## CoYEr2 [Pnma]
GGA-PBE results
unit cell dimension a: 6.920 Å
lattice parameter b: 9.337 Å
lattice constant c: 6.204 Å

## TaAlK4Cl12 [R-3m], ε_biax = +2.4% in the (10-10) plane, all other strains zero
HSE06@PBE results
computed Eg: 3.0 eV

## BaTe [Fm-3m], same cell size and shape as BaSe
PBE0@PBE results
computed min. direct gap: 2.866 eV

## CuAu-ordered Ga0.5Al0.5As, ε_biax = +2% in the (001) plane, all other strains zero
GGA-PBEsol results
softest optical mode frequency at q = 0 (negative if unstable): 86.29 1/cm

## PdBr2, 2D sheet, same cell size and shape as NiBr2
GGA-PBEsol results
work function Φ: 5.2 eV

## CdPbSe2 [P3m1]
HSE06@PBE results
computed min. direct gap: 2.199 eV

## hcp Ni [P63/mmc]
GGA-PBE results
magnetization M: 0.6 μB/atom
measured: Ni (fcc, Fm-3m): saturation moment per atom = 0.6 μB

## Ba2ZrHfO6 [P4/mmm]
GGA-PBE results
calculated density: 7.082 g/cm^3
average nearest-neighbor distance ⟨dNN⟩: 2.278 Å
unit cell dimension a: 5.966 Å
lattice constant c: 4.218 Å
mean Hf-site bond distance (CN = 6): 2.102 Å